Within ωB97X-D3(BJ), the transition state of the gas-phase reaction MoCp2 + Si(OH)2(OSiH3)2 → MoH(OSi(OH)(OSiH3)2)Cp2 (singlet path; second reactant: a molecular model of a geminal silanol; surface modeled: silica) is found to have an imaginary-mode wavenumber (magnitude) of 1300 1/cm and a net charge of the first reactant fragment from Hirshfeld population analysis of 0.23 e. Within ωB97X-D3(BJ), the transition state of the gas-phase abstraction SiH(N(CH3)2)3 + H → SiH(N(CH2)(CH3))(N(CH3)2)2 + H2 (doublet pathway) is found to have an imaginary-mode wavenumber (magnitude) of 1141 1/cm, a net charge of the first reactant fragment from Hirshfeld population analysis of 0.07 e and a net spin population on the first reactant fragment of 0.50.